Simulation summary

Formula & Space group & Case & Theory & Remark & Result \\
\hline
Mg$_2$La$_3$Ag & P4/mmm, tetragonal & $\mathrm{Zn_{Ag}}$, 1 out of 4 & r2SCAN+SOC & - & D(E) averaged from about 0.4 eV below to about 0.4 eV above E$_F$ 1.007 states/eV per atom \\
TaW2S3Se3 & Cm & sheet, 3 layers & HSE06+D3(BJ) & - & D(E) averaged from about 0.2 eV below to about 0.2 eV above E$_F$ 0.241 states/eV per atom \\
(100) KNaLaNbO$_5$ surface & P4/nmm, tetragonal & film thickness 5.8 Å & SevenNet-l3i5+D3(BJ) (machine-learned potential) & - & surface energy 0.97 J m⁻² \\
(100) Ni$_2$AuZn surface & Pmmn, orthorhombic & film thickness 6.4 Å & PET-OMat-S (machine-learned potential) & - & surface energy 1.32 J m⁻² \\
Nb$_3$S$_4$ & P6$_3$/m, hexagonal & $\mathrm{Ni_{Nb}}$, 1 out of 12 & HSE06 & - & D(E) averaged from about 0.4 eV below to about 0.4 eV above E$_F$ 0.289 states/eV per atom \\
BaPtAs$_2$O$_8$ & C2/m, monoclinic & $\mathrm{Bi_{As}}$, 1 out of 6 & r2SCAN & doubtful: two programs disagree under PBEsol & ΔE$_{sub}$ 3.20 eV \\
Ba$_2$Nb$_5$O$_9$ & P4/mmm, tetragonal & $\mathrm{F_{O}}$ (site 4 of 4), 1 out of 18 & PBEsol & - & D(E) averaged from about 0.4 eV below to about 0.4 eV above E$_F$ 0.252 states/eV per atom \\
ordered In$_{0.25}$Al$_{0.75}$As$_{0.5}$Sb$_{0.5}$ & Cm, monoclinic & $\mathrm{Ga_{In}}$, 1 out of 4 & PET-OMat-S (machine-learned potential) & - & ΔE$_{sub}$ -0.20 eV \\